Simulation summary

Mg$_{2}$B$_{2}$O$_{5}$ (P$\bar{1}$), n-type carriers
functional: r2SCAN + spin-orbit coupling
thermopower S with 1e+18 carriers/cm³ at room temperature: -401 μV/K
thermopower S with 1e+19 carriers/cm³ at room temperature: -211 μV/K
thermopower S with 1e+20 carriers/cm³ at room temperature: -67 μV/K

Li$_{8}$PtO$_{6}$ (R$\bar{3}$), n-type carriers
functional: HSE06 + spin-orbit coupling
thermopower S with 1e+18 carriers/cm³ at room temperature: -721 μV/K
thermopower S with 1e+19 carriers/cm³ at room temperature: -522 μV/K
thermopower S with 1e+20 carriers/cm³ at room temperature: -326 μV/K
thermopower S with 1e+21 carriers/cm³ at room temperature: -144 μV/K

Mg$_{2}$SiO$_{4}$ (P$\bar{3}$m1), hole carriers
functional: r2SCAN + spin-orbit coupling
thermopower S with 1e+18 carriers/cm³ at room temperature: 669 μV/K
thermopower S with 1e+19 carriers/cm³ at room temperature: 471 μV/K
thermopower S with 1e+20 carriers/cm³ at room temperature: 277 μV/K
thermopower S with 1e+21 carriers/cm³ at room temperature: 111 μV/K

BiInO4 (P2/c), electrons
functional: HSE06 + spin-orbit coupling
thermopower S with 1e+18 carriers/cm³ at room temperature: -267 μV/K
thermopower S with 1e+19 carriers/cm³ at room temperature: -102 μV/K
thermopower S with 1e+20 carriers/cm³ at room temperature: -26 μV/K

hexagonal Li2O2 (P63/mmc), holes
functional: r2SCAN + spin-orbit coupling
thermopower S with 1e+18 carriers/cm³ at room temperature: 775 μV/K
thermopower S with 1e+19 carriers/cm³ at room temperature: 577 μV/K
thermopower S with 1e+20 carriers/cm³ at room temperature: 379 μV/K
thermopower S with 1e+21 carriers/cm³ at room temperature: 185 μV/K

CsHSO4 (P2_1/c), electrons in the conduction band
functional: r2SCAN + spin-orbit coupling
thermopower S with 1e+18 carriers/cm³ at room temperature: -404 μV/K
thermopower S with 1e+19 carriers/cm³ at room temperature: -213 μV/K
thermopower S with 1e+20 carriers/cm³ at room temperature: -68 μV/K

Sm$_{3}$AuO$_{6}$ (P$\bar{1}$), hole carriers
functional: r2SCAN + spin-orbit coupling
thermopower S with 1e+18 carriers/cm³ at room temperature: 633 μV/K
thermopower S with 1e+19 carriers/cm³ at room temperature: 436 μV/K
thermopower S with 1e+20 carriers/cm³ at room temperature: 250 μV/K
thermopower S with 1e+21 carriers/cm³ at room temperature: 100 μV/K

BaSn (Cmcm), n-type carriers
functional: HSE06 + spin-orbit coupling
thermopower S with 1e+18 carriers/cm³ at room temperature: -3 μV/K
thermopower S with 1e+19 carriers/cm³ at room temperature: -3 μV/K
thermopower S with 1e+20 carriers/cm³ at room temperature: -4 μV/K
thermopower S with 1e+21 carriers/cm³ at room temperature: -13 μV/K

BaSn2S5 (Pccn), electrons
functional: r2SCAN + spin-orbit coupling
thermopower S with 1e+18 carriers/cm³ at room temperature: -394 μV/K
thermopower S with 1e+19 carriers/cm³ at room temperature: -209 μV/K
thermopower S with 1e+20 carriers/cm³ at room temperature: -90 μV/K
thermopower S with 1e+21 carriers/cm³ at room temperature: -66 μV/K

Ag6MgF8 (R-3), electrons
functional: r2SCAN + spin-orbit coupling
remark: The undoped crystal's own electrons and holes change the coefficient by 10 μV/K or more up to 10¹⁸ per cm³ at 900 K, and the second set's often at heavier doping and lower temperature too. Those values hang on the gap, and on giving electrons and holes the same relaxation time. r2SCAN usually makes a gap too narrow. HSE06 gives these bands a gap of 2.28 eV
thermopower S with 1e+18 carriers/cm³ at room temperature: -408 μV/K
thermopower S with 1e+19 carriers/cm³ at room temperature: -217 μV/K
thermopower S with 1e+20 carriers/cm³ at room temperature: -71 μV/K

half-Heusler HoPdBi, n-type carriers
functional: r2SCAN + spin-orbit coupling
remark: The undoped crystal's own electrons and holes change the coefficient by 10 μV/K or more up to 10¹⁹ per cm³ at 300 K, up to 10²⁰ at 600 K and up to 10²⁰ at 900 K, and the second set's often at heavier doping and lower temperature too. Those values hang on the gap, and on giving electrons and holes the same relaxation time. In the DFT code and without spin-orbit coupling, HSE06 gives these bands a gap of 0.15 eV
thermopower S with 1e+18 carriers/cm³ at room temperature: -61 μV/K
thermopower S with 1e+19 carriers/cm³ at room temperature: -202 μV/K
thermopower S with 1e+20 carriers/cm³ at room temperature: -194 μV/K
thermopower S with 1e+21 carriers/cm³ at room temperature: -54 μV/K

farringtonite (Mg$_{3}$(PO$_{4}$)$_{2}$), hole carriers
functional: r2SCAN + spin-orbit coupling
remark: The holes are so heavy that they may hop rather than move in bands, which the calculation assumes
thermopower S with 1e+18 carriers/cm³ at room temperature: 780 μV/K
thermopower S with 1e+19 carriers/cm³ at room temperature: 582 μV/K
thermopower S with 1e+20 carriers/cm³ at room temperature: 384 μV/K
thermopower S with 1e+21 carriers/cm³ at room temperature: 188 μV/K